{"compound": "wurtzite ZnO(10-10) face after fluorination to 11.9 F atoms per nm²", "system": "surface Zn atom (bonded to 2 O and 2 F, and to F of the adsorbate; 2.7 Å below the adsorbate-free surface's top heavy atom) beside reacted XeF2 (split into FXe (on O) and F (on Zn)), adsorbed at an areal density of 0.75/nm²", "method": "r²SCAN ΔSCF on r²SCAN+rVV10 geometries", "remark": "its lab check passed, but had no case like this; the surface is metastable, as it has a lower form; its calibration, in a metal, may not carry over; other products may be lower", "Zn 2p3/2 binding energy (referenced to the vacuum level of the adsorbate-free surface, calibrated to one measured line) [eV]": 1028.60}